First-principles data

Formula; Space group; System; Method; Remark; Result
InGaZnO4 in the amorphous phase; -; "O atom (bonded to 3 Ga; 2.90 Å from the defect) at interstitial H (charge -1; as H on metal; nearest metals Ga at 1.7 Å, Zn at 1.7 Å, Zn at 2.7 Å, Ga at 3.3 Å and Ga at 3.3 Å)"; HSE06 on r2SCAN geometries; "such values missed their lab check; a learned potential made the glass; usually not the lowest form at this charge; includes a lasting rearrangement of the glass"; ¹⁷O quadrupolar coupling constant C_Q 3.78 MHz
Zr2Al2O7 glass; -; one N2 molecule, at one cell's lowest site, centred 1.81 Å from the nearest atom of the undisturbed glass, closest contact N to O 2.40 Å, at rest; r2SCAN+rVV10; "a learned potential made the glass; bonds of the glass change; for the intact gas, which may also react with the glass"; "guest harm. vib. freq. (highest, glass fixed) 2420 cm^-1; 2nd highest harmonic eigenfrequency of the guest with the glass immobilised 340 cm^-1; harmonic wavenumber ν̃ of the 3rd highest guest mode in a rigid glass matrix 290 cm^-1; 4th highest harmonic frequency of the guest (host atoms fixed) 250 cm^-1; 5th highest harmonic frequency of the guest (host atoms fixed) 200 cm^-1; 6th highest harmonic frequency of the guest (host atoms fixed) 160 cm^-1"
Zn2SnO4 (P4122) with 12.5% Mo substitution for Zn (3.1×10²¹ cm⁻³); -; periodic array of neutral dopants, site beside 6 O, at the undoped r2SCAN lattice; DFT (r2SCAN); the same calculation in HSE06 missed its lab check; [m_opt(SOC) − m_opt(no SOC)]/m_opt(no SOC) for the rigid-band pristine host with the same number of electrons 0.0 %
stibnite antimony trisulfide; Pnma; Mo incorporated on the Sb sublattice (Mo(Sb)), on the 4c site with 5 S neighbours at a mean 2.70 Å; hybrid DFT (HSE06); a charge may not be stable; PL FWHM (300 K, electron capture, initial charge +1) 0.32 eV
O vacancy with added H near the amorphous Al2O3/amorphous SiO2 interface; -; 2.1 Å into the amorphous Al2O3 from interface 1; TASK; "one site in one model; the defect moves or rebonds away from this site; includes a wider rearrangement of the stack; the same calculation in HSE06 missed its lab check"; (+1/-1) charge transition level above the a-Al2O3 VBM 4.05 eV
(100) surface of Si0.5Ge0.5 in the 2×1 reconstruction with one H at each end of every dimer; -; etch step H2O2(g) → H2O (near the surface, with no covalent bond to it) + O (on a further Ge and its neighbour Si), with the surface's Ge-Si parted (the first reaction of H2O2 near the Si-Si back bond of (*GeH)(*Si)2SiH), near the site: one Si that starts bonded to Si at 2.35, Ge at 2.38, Ge at 2.40 and Ge at 2.41 Å, 1.22 nm² cell; rev-vdW-DF2//r2SCAN+rVV10; "not checked against measurements; one random arrangement of the alloy"; "binding energy of the reactant to the surface (negative if bound) -0.29 eV; ΔE (separated reactants → product) -2.36 eV"
cubic niobium carbide; Fm-3m; vacancy-assisted Au migration, on C's site, paired with a vacancy of C; DFT (r2SCAN); "not checked against measurements; activation energies built on it missed their lab check"; "migration energy for three-dimensional diffusion 3.38 eV; highest saddle-point energy for solute jumps, relative to the most stable solute–vacancy pair 3.08 eV"
HfSiO4; I41/amd; Co on Hf's site, charge -3, spin 1, about C2v symmetry, nucleus: O with 1 Si at 1.63 Å and 2 Hf at 2.05 to 2.38 Å, 4.57 Å from the atom with the most spin, mean of 2 alike; r2SCAN on HSE06 geometries; -; "CQ(¹⁷O) -2.74 MHz; atomic spin population (Voronoi partitioning) 0.002 electrons"
a-Ga-Zn-O (cation ratio Ga:Zn = 1:2); -; "Ga atom (bonded to 4 O; 2.42 Å from the defect) at interstitial H (charge +1; as a hydroxyl; nearest metals Ga at 2.4 Å, Zn at 2.4 Å, Zn at 2.5 Å, Zn at 2.9 Å and Zn at 3.0 Å)"; LAK on r2SCAN geometries; "such values missed their lab check; a learned potential made the glass; includes a lasting rearrangement of the glass"; NQCC C_Q for Ga-71 -14.3 MHz
wurtzite GaN; P63mc; Fe on Ga's site next to Sc on Ga's site, charge +1, spin 2, about C1 symmetry, nucleus: Ga with 4 N at 1.92 to 1.97 Å, 3.24 Å from the atom with the most spin; hybrid DFT (HSE06); the isotropic part lacks core polarization; "principal value of A(⁶⁹Ga) closest to zero 14.0 MHz; middle principal value of A(⁶⁹Ga) by magnitude 14.6 MHz; ⁶⁹Ga principal hyperfine coupling constant (largest in magnitude) 19.4 MHz"
gas-phase electron-impact dissociative ionization of SbCl3·THF to neutral SbCl2·THF + Cl⁺, with 2 electrons outgoing; -; thf: tetrahydrofuran; r2SCAN-D4//ωB97X-D3(BJ); not checked against measurements; thermodynamic threshold energy at 0 K 16.48 eV
post-reactive complex in the gas-phase reaction of PtH3F3 with H2 to give PtH4F2 and HF; -; triplet; ωB97M-V//ωB97X-D3(BJ); "not checked against measurements; a species has a lower, rearranged form; strong spin-orbit coupling is left out"; enthalpy minus the summed enthalpies of the isolated reactants, all at 298 K -142.3 kJ mol⁻¹
N_O defect near the interface between amorphous SiO2 and the amorphous InGaZnO4 beneath it; -; 0.3 Å into the amorphous SiO2 from interface 1, at a site bonded to 1 In + 1 Si + 1 Zn; hybrid DFT (HSE06); "one site in one model; includes a wider rearrangement of the stack; not converged with the cell's size; an unsure charge correction; its depth differs with its charge; this method missed its lab check; includes rebonding"; offset ΔQ of the potential energy minima in the configuration coordinate diagram, +5/+1 45.0 amu^½ Å
the gas-phase dissociative ionization e⁻ + MoO(NMe2)2 → MoO(NMe2) + NMe2⁺ (rearranged) + 2 e⁻; -; -; B2GP-PLYP-D3(BJ)//ωB97X-D3(BJ); not checked against measurements; thermodynamic threshold energy at 0 K 9.23 eV
indium phosphide; -; antisite P on the In sublattice (P(In)), charge 0, C3v symmetry, local vibrational mode: the 4th highest of 6, mostly of atoms other than the defect's P, 2-fold degenerate, in a phonon gap; DFT (r2SCAN); its lab check passed, but had no case like this; harmonic wavenumber ν̃ 267 cm^-1
polar orthorhombic hafnium oxide; Pca21; defect pair of Sc incorporated on the Hf sublattice and Zr incorporated on the Hf sublattice (Sc(Hf)–Zr(Hf)), charge 0, spin 1/2, about C1 symmetry, nucleus: Hf with 7 O at 2.02 to 2.25 Å, 2.25 Å from the atom with the most spin; hybrid DFT (HSE06); "the electron may be partly the host's own; the isotropic part lacks core polarization"; "A_iso(¹⁷⁷Hf) -14.9 MHz; ¹⁷⁷Hf anisotropic hyperfine parameter b (A∥ = a + 2b) -0.72 MHz"